Computed values

We ran DD-PBE0 on HSE06 geometries on the nitrogen–nitrogen complex (N(O)–N(O)) in monoclinic hafnium oxide (charge +2, spin 1, on the O site with 3 Hf at a mean 2.08 Å and the O site with 3 Hf at a mean 2.08 Å, about C1 symmetry, nucleus: N with 1 N at 1.27 Å and 3 Hf at 2.26 to 2.35 Å, part of the defect, 1.27 Å from the atom with the most spin) and found that its isotropic hyperfine parameter A_iso of ¹⁴N is 9.26 MHz, its nitrogen-14 anisotropic hyperfine parameter (A∥ − a)/2 is -9.75 MHz, its e²Qq/h (¹⁴N) is -1.66 MHz and its ∫(ρ↑ − ρ↓) dV over the atom's Voronoi cell is 0.744 electrons.
We ran rev-vdW-DF2 on N2O(ads) on clean Pt(111) (associative (non-dissociative) adsorption at 0.94 nm⁻²) (remark: the same calculation in r2SCAN+rVV10 missed its lab check; at best metastable, as a reacted form is lower in r2SCAN+rVV10) and found that its adsorbate binding energy E_b (more negative = stronger binding) is -0.19 eV.
When a (110) superlattice of rutile TiO2 and GeO2 (2 and 1 cation planes in turn, stress-free, space group Cmmm, the ideal rutile cell's axes a ≤ b) is calculated with LDA (remark: not checked against measurements), the unit cell parameter a is 4.506 angstrom, the b is 4.506 angstrom, the unit-cell edge length c is 2.897 angstrom and the V_cell/Z is 29.41 Å³.
We ran PBE0-D3(BJ)//ωB97X-D3(BJ) on the gas-phase ion-pair dissociation e⁻ + In(O)H → InH⁺ + O⁻ + e⁻ (remark: not checked against measurements) and found that its thermodynamic threshold (T = 0 K) is 9.80 eV.
When RP Ca3Zr2O7 ((001) film at -2% biaxial strain, space group Cmc21) is calculated with r²SCAN+rVV10 (remark: not checked against measurements), the effective coordination number of Zr is 6, the maximum Zr displacement from the ideal position is 0.12 angstrom and the maximum O displacement from the ideal position is 0.71 angstrom.
When the gas-phase ion-pair formation e⁻ + SiH3Et → SiH3⁻ + C2H5⁺ + e⁻ is calculated with B2GP-PLYP-D3(BJ)//ωB97X-D3(BJ) (remark: not checked against measurements), the thermodynamic threshold (T = 0 K) is 10.35 eV.
We ran r²SCAN+rVV10//rev-vdW-DF2 on adsorbed CHOH on Co/Si-terminated CoSi2(110) (remark: the same calculation in rev-vdW-DF2 missed its lab check) and found that its formation energy (gas-phase references: CH4, H2O, H2) is 1.43 eV.
We ran binary-encounter-Bethe (BEB) theory on Hartree-Fock orbitals with an ωB97M-V threshold on gaseous ZrCp(NH2) (name: amido(cyclopentadienyl)zirconium) (remark: not checked against measurements; Hartree-Fock's electronic state may differ from DFT's) and found that its peak total electron-impact ionisation cross-section is 19.1 Å² and its electron energy at the peak of the ionisation cross section is 68 eV.
When the reaction SiH4 → SiH3* + H* (opening one of the surface's Si-Si bonds) on 2×1-reconstructed Si(100) with both atoms of each dimer terminated by one Cl apiece (1.18 nm² periodic slab, gas held at 10 Pa) is calculated with transition-state theory on HSE06-D3(BJ)//r²SCAN+rVV10 (remark: r2SCAN+rVV10 missed its lab check on sticking probabilities; the product can fall back, so it assumes a further step that takes 1 s; with estimated vibrations), the log10 of net reaction events per site per second at 150 °C, disregarding competing reactions is -24.1, the log10 of net reaction events per site per second at 250 °C, disregarding competing reactions is -19.1, the log10 of net reaction events per site per second at 350 °C, disregarding competing reactions is -16.1 and the log10 of net reaction events per site per second at 450 °C, disregarding competing reactions is -15.4.
We ran r²SCAN+rVV10 on the 180° domain wall parallel to (11-20) in Zn0.500Mg0.500O (wurtzite, P6_3mc) (armchair inversion domain boundary, single random configuration of 240 sites) (remark: not checked against measurements) and found that its domain wall energy is 187 mJ/m² and its mean barrier for sideways motion of the flat domain wall by one step is 121 mJ/m².
We ran HSE06-D3(BJ)//r²SCAN+rVV10 on the reaction SiCl2(g) → SiCl2* (addition to dangling bonds; the Si atom bridges the two sites) at the two atoms of one dimer (bare Ge and bare Ge) on otherwise H-covered Si(001)-2×1 (2.36 nm² cell) (remark: not checked against measurements; one of the step's bonds has already formed) and found that its E_ads before reaction (negative = bound) is -1.51 eV.
When a regular Al-O bond near the interface of Al2O3 on GaN(0001) (1.6 Å into the amorphous Al2O3 from interface 1, the Ga face, (0001), of GaN against Al2O3, total charge 0, reaction: among the atoms of Al-O + H2, a step that breaks Ga-O, O-Al and H-H and forms Ga-H and O-H) is calculated with r²SCAN+rVV10 (remark: one path at one site in one model; a more direct path may be much lower; not checked against measurements), the forward barrier height is 0.88 eV and the activation energy for the reverse reaction, E_a,r is 0.38 eV.
When Y,Ga-codoped m-Hf0.5Zr0.5O2 (P21/c), 3.12% Y and 3.12% Ga per cation site, compensating V_O on 1.56% of O sites (zero stress, one Hf15Zr15YGaO63 special quasirandom structure (SQS)) is calculated with HSE06, the one third of the trace of the static dielectric tensor at fixed strain is 18.1, the minimum principal static dielectric constant (clamped, constant strain) is 15.9, the intermediate principal value of the clamped static dielectric tensor is 18.6 and the largest eigenvalue of the static dielectric tensor at fixed strain is 19.8.
We ran RPBE ΔSCF on r²SCAN+rVV10 geometries on an N atom (in C6H18N3Sn; bonded to 2 C and Sn; N-C 1.41 to 1.45 Å, N-Sn 2.12 Å) of reacted Sn(NMe2)4 (split into C6H18N3Sn (on Ru) and C2H6N (on Ru)) on Ru(0001) surface with a 1/4 ML p(2×2) oxygen adlayer in hcp hollow sites (adsorption density 0.99 nm⁻²) (remark: not checked against measurements; other products may be lower) and found that its N 1s binding energy shift with respect to N bound to 2 C and one Sn in gas-phase TDMASn after adding the work function of the adsorbate-free surface is -0.71 eV.
We ran r2SCAN on cubic IrAl in #221 (remark: not checked against measurements) and found that its bulk ballistic G/A along [1-21] (T = 300 K) is 0.309 ×10¹⁵ S/m².
We ran LAK on r²SCAN geometries on an O atom (bonded to 1 In, 2 Ga and 1 Zn at 1.85 to 2.36 Å) in amorphous InGaZnO_x (In/Ga/Zn molar ratio 3/1/2) (quenched sample no. 6, free of defects) (remark: such values missed their lab check; a learned potential made the glass) and found that its electric quadrupole coupling constant C_Q of the O-17 nucleus is -2.51 MHz.